Simulation summary

Calculations on In2Pd4SnSbBi2 (Cm, No. 8) with DFT (LDA) (remark: doubtful: it includes the strain energy of another functional's geometry) yield an E_form of -0.36 eV per atom.

Calculations on Zr3Ni4SiGe3 (Imm2) with MACE-MPA-0 (machine-learned potential) yield an E_form of -0.74 eV per atom.

With TM, we obtain for Fe2IrRh3Pt3 (Cm, No. 8) (remark: not the ground state; doubtful: it includes the strain energy of another functional's geometry) an E_form of -0.07 eV per atom.

With DFT (LDA), we obtain for Sc5AgS8 (F-43m) (remark: doubtful: it includes the strain energy of another functional's geometry) an E_form of -1.81 eV per atom.

Calculations on Zn3Cd5S8 (Pm) with DFT (r2SCAN) yield an E_form of -0.85 eV per atom.

Calculations on MgMn5Se6 (P-62m, No. 189) with DFT-PBEsol yield an E_form of -0.35 eV per atom.

Calculations on triclinic La2W2O9 with DFT (r2SCAN) yield an E_form of -3.03 eV per atom. As measured, it has a formation enthalpy of -3707 kJ/mol.

Calculations on La2AsTe (Pmmn, No. 59) with DFT (r2SCAN) yield an E_form of -1.89 eV per atom.

With TPSS, we obtain for BaAl3GaO7 (P6_3, No. 173) (remark: doubtful: it includes the strain energy of another functional's geometry) an E_form of -2.89 eV per atom.

Calculations on AgAuIn2Te8 (P-1) with hybrid DFT (HSE06) yield an E_form of -0.13 eV per atom.

Calculations on Co2Pt2Cu3 (R3m) with PET-OMat-S (machine-learned potential) yield an E_form of 0.03 eV per atom.

With DFT (r2SCAN), we obtain for a 2D slab of MnNiSTe (R3m, No. 160) (1 layer thick) (remark: doubtful: it includes the strain energy of another functional's geometry) an E_form of -0.53 eV per atom.

With r²SCAN+D3(BJ), we obtain for HfZrTaTe6 (Cm, No. 8) an E_form of -0.78 eV per atom.

With PET-OMat-S (machine-learned potential), we obtain for In4Au8Bi3Sb (Fmm2) an E_form of -0.14 eV per atom.

With rev-vdW-DF2, we obtain for ScTiP (P4/nmm, No. 129) (remark: doubtful: it includes the strain energy of another functional's geometry) an E_form of -1.19 eV per atom.

Calculations on Ge2N2S (Cmc2_1, No. 36) with SevenNet-0 (machine-learned potential) yield an E_form of -0.14 eV per atom.

With DFT (r2SCAN), we obtain for IrPt2 (P-3m1) an E_form of 0.06 eV per atom.

With DFT-PBEsol, we obtain for BaSrMg5Ag5 (Pmmm, No. 47) an E_form of -0.21 eV per atom.

With DFT-PBEsol, we obtain for a sheet of TaCoTe5 (Cmcm) (1 layer) (remark: doubtful: it includes the strain energy of another functional's geometry) an E_form of -0.12 eV per atom.

With SG4, we obtain for MgZn2Cd3SeSTe4 (Cm, No. 8) (remark: doubtful: it includes the strain energy of another functional's geometry) an E_form of -0.47 eV per atom.

With BLYP, we obtain for Ti2Rh6B (Fm-3m, No. 225) (remark: doubtful: it includes the strain energy of another functional's geometry) an E_form of -0.64 eV per atom.

Calculations on BaCF (C2/m, No. 12) with hybrid DFT (HSE06) yield an E_form of -2.03 eV per atom.

Calculations on Pd6Pt2In (Immm) with vdW-DF-C09 (remark: doubtful: it includes the strain energy of another functional's geometry) yield an E_form of -0.22 eV per atom.

With r²SCAN+D3(BJ), we obtain for Nb2AgF12 (P-1) an E_form of -2.91 eV per atom.

With rVV10, we obtain for a 2D slab of HfZrTaS6 (P312, No. 149) (1 layer thick) an E_form of -1.39 eV per atom.

Calculations on Nb3TaVN5 (Cm, No. 8) with rev-vdW-DF2 (remark: doubtful: it includes the strain energy of another functional's geometry) yield an E_form of -1.35 eV per atom.

Calculations on Ga4AlBN4Sb2 (Cm) with DFT-PBEsol yield an E_form of -0.11 eV per atom.

Calculations on Ca3WN3 (P6_3/m, No. 176) with DFT (LDA) (remark: doubtful: it includes the strain energy of another functional's geometry) yield an E_form of -1.35 eV per atom.

With hybrid DFT (HSE06), we obtain for Ta2RuPdSn2 (I-42d, No. 122) an E_form of -0.41 eV per atom.

Calculations on LaInZnTe2Se (Pm, No. 6) with AM05 (remark: doubtful: it includes the strain energy of another functional's geometry) yield an E_form of -0.83 eV per atom.

Calculations on SrHBr2 (Pm, No. 6) with DFT (LDA) (remark: doubtful: it includes the strain energy of another functional's geometry) yield an E_form of -1.85 eV per atom.

With rev-vdW-DF2, we obtain for SnGe3S4Se2Te2 (Cm, No. 8) an E_form of -0.17 eV per atom.